With DFT-PBEsol, we obtain for CoAl2 (space group I4/mmm, no. 139) a formation energy of -0.44 eV per atom. Calculations on In2AlP2As (space group P3m1) with PET-MAD-S 1.6 (machine-learned potential) yield a formation energy of -0.46 eV per atom. Calculations on BeZnS2 (space group Pmn2_1, no. 31) with DFT (LDA) yield a formation energy of -1.04 eV per atom. Calculations on TiMo3S4Te4 (space group P3m1, no. 156) with r2SCAN+D3(BJ) yield a formation energy of -0.71 eV per atom. Calculations on TaIr2Ga (space group I4/mmm, no. 139) with DFT-r2SCAN yield a formation energy of -0.65 eV per atom. With r2SCAN+rVV10, we obtain for GeSn3S7Se (space group P3m1, no. 156) a formation energy of -0.49 eV per atom. With optB88-vdW, we obtain for CaMgLa2 (space group Fm-3m, no. 225) a formation energy of 0.01 eV per atom. With DFT (LDA), we obtain for Y3Se2SF3 (space group R32, no. 155) a formation energy of -3.13 eV per atom. Calculations on LaAuO (space group P4/nmm, no. 129) with MS0 yield a formation energy of -2.35 eV per atom. With DFT-PBEsol, we obtain for MgGeZn2O4 (space group Pmm2, no. 25) a formation energy of -1.59 eV per atom. With DFT-PBEsol, we obtain for HgPb2I4 (space group C2/m, no. 12) a formation energy of -0.65 eV per atom. Calculations on Sr2N2Cl (space group C2/c, no. 15) with DFT (LDA) (remark: doubtful: it includes the strain energy of another functional's geometry) yield a formation energy of -1.51 eV per atom.